DFT results

At the r2SCAN on HSE06 geometries level, the complex formed by a substitutional Zr impurity at the Hf site and an O monovacancy in ferroelectric orthorhombic HfO$_{2}$ (charge +1, spin 1/2, on the O site with 3 Hf at a mean 2.10 Å, about C1 symmetry, nucleus: O with 3 Hf at 2.13 to 2.27 Å and 1 Zr at 2.16 Å, 2.16 Å from the atom with the most spin) (remark: the electron may be partly the host's own; in a test radical the isotropic part was over 25% off the all-electron value) shows an isotropic ¹⁷O HFCC of -14.7 MHz and an anisotropic ¹⁷O hyperfine coupling constant b (A∥ = a + 2b) of -2.27 MHz.